KTl2TcI8 (space group No. 10) | r2SCAN+rVV10 | states at Fermi level with spin-orbit coupling 0.59 per eV per atom
YGeF7 (space group No. 14) | r2SCAN meta-GGA | bulk modulus 64 GPa
PuS2Cl2 (space group No. 12) | r2SCAN+rVV10 shifted to the HSE06 gap | refractive index at long wavelengths 2.34 | electronic permittivity 5.50 | refractive index at 589 nm 1.88 | birefringence at long wavelengths 0.292 | birefringence at 589 nm 1.357 | onset of direct absorption at 1 per μm 1.43 eV
CaRh6SiSb3 (space group No. 187) | r2SCAN meta-GGA | mean Bader basin volume (Ca) 13.1 Å³ | mean Bader basin volume (Rh) 17.4 Å³ | mean Bader basin volume (Si) 10.1 Å³ | mean Bader basin volume (Sb) 19.9 Å³
RbAg2Br2Cl (space group No. 11) | r2SCAN+rVV10 | volume 28.8 Å³/atom
K2NaH2Cl (space group No. 123) | r2SCAN shifted to the HSE06 gap | refractive index at long wavelengths 1.59 | electronic permittivity 2.54 | refractive index at 589 nm 1.62 | birefringence at long wavelengths 0.025 | birefringence at 589 nm 0.028 | Abbe number 29
EuBS3O12 (space group No. 15) | r2SCAN meta-GGA | mean Bader charge (Eu) 2.33 e | mean Bader charge (B) 2.46 e | mean Bader charge (S) 4.12 e | mean Bader charge (O) -1.43 e
Ti2Ta2NbB6 (space group No. 65) | r2SCAN meta-GGA | permittivity at 633 nm (ε1) 1.7 | permittivity at 633 nm (ε2) 20